When Mn substituting for Sn in alpha-PbO2-type SnO2 (space group Pbcn) (25% Mn) is calculated with LDA+U, the net spin moment of the cell is 3 μB and the largest spin moment on one atom is 2.959 μB.